KTaO3/SrHfO3 heterojunction on KTaO3(001) | a dielectric-dependent hybrid + SOC (remark: this method failed a lab check: barrier for electrons) | CBM of the second layer relative to the first layer: 2.37 eV
LaScO3/AgTaxSb1−xO3 (x = 0.5) heterojunction on KTa0.75Sb0.25O3(001) | a dielectric-dependent hybrid + SOC (remark: this method failed a lab check: barrier for electrons) | CBM of the second layer relative to the first layer: -2.23 eV
CdS/ZnS1−xTex (x = 0.6875) heterojunction on InP(001) | HSE06 + SOC | CBM of the second layer relative to the first layer: 0.889 eV | VBM of the first layer relative to the second layer: -1.23 eV | theoretical bandgap of the first layer: 2.09 eV | theoretical bandgap of the second layer: 1.75 eV
Al0.6875Ga0.3125P0.625Sb0.375/GaAs heterojunction on GaAs0.75P0.25(001) | HSE06 + SOC | CBM of the second layer relative to the first layer: 0.0255 eV | VBM of the first layer relative to the second layer: 0.0925 eV | theoretical bandgap of the first layer: 1.24 eV | theoretical bandgap of the second layer: 1.36 eV
GaAs1−xSbx (x = 0.625)/In0.25Al0.125Ga0.625As0.5Sb0.5 heterojunction on InP(001) | HSE06 + SOC | CBM of the second layer relative to the first layer: -0.0309 eV | VBM of the first layer relative to the second layer: 0.0879 eV | theoretical bandgap of the first layer: 0.648 eV | theoretical bandgap of the second layer: 0.705 eV
InxAl1−xP (x = 0.9375)/AlP1−xSbx (x = 0.625) heterojunction on InP(001) | HSE06 + SOC | CBM of the second layer relative to the first layer: 0.405 eV | VBM of the first layer relative to the second layer: -0.505 eV | theoretical bandgap of the first layer: 1.48 eV | theoretical bandgap of the second layer: 1.38 eV
In0.9375Ga0.0625As0.875Sb0.125/Al0.375Ga0.625As0.0625Sb0.9375 heterojunction on Al0.1875Ga0.8125Sb(001) | HSE06 + SOC | CBM of the second layer relative to the first layer: 1.14 eV | VBM of the first layer relative to the second layer: -0.289 eV | theoretical bandgap of the first layer: 0.139 eV | theoretical bandgap of the second layer: 0.990 eV
Si1−xGex (x = 0.625)/Ge heterojunction on Ge(110) | HSE06 + SOC | CBM of the second layer relative to the first layer: 0.0557 eV | VBM of the first layer relative to the second layer: -0.243 eV | theoretical bandgap of the first layer: 0.903 eV | theoretical bandgap of the second layer: 0.716 eV
InxGa1−xSb (x = 0.25)/AlxGa1−xSb (x = 0.375) heterojunction on GaSb(001) | HSE06 + SOC | CBM of the second layer relative to the first layer: 0.415 eV | VBM of the first layer relative to the second layer: 0.243 eV | theoretical bandgap of the first layer: 0.400 eV | theoretical bandgap of the second layer: 1.06 eV
GaAs/Al0.0625Ga0.9375As0.75P0.25 heterojunction on GaAs(001) | HSE06 + SOC | CBM of the second layer relative to the first layer: 0.157 eV | VBM of the first layer relative to the second layer: 0.107 eV | theoretical bandgap of the first layer: 1.30 eV | theoretical bandgap of the second layer: 1.57 eV
In0.6875Al0.3125As0.4375P0.5625/InxAl1−xAs (x = 0.5625) heterojunction on In0.875Al0.125P(110) | HSE06 + SOC | CBM of the second layer relative to the first layer: -0.0404 eV | VBM of the first layer relative to the second layer: -0.215 eV | theoretical bandgap of the first layer: 1.59 eV | theoretical bandgap of the second layer: 1.33 eV
In0.25Al0.6875Ga0.0625As/GaAs1−xSbx (x = 0.3125) heterojunction on GaAs0.6875Sb0.3125(001) | HSE06 + SOC | CBM of the second layer relative to the first layer: -0.387 eV | VBM of the first layer relative to the second layer: -0.682 eV | theoretical bandgap of the first layer: 1.89 eV | theoretical bandgap of the second layer: 0.819 eV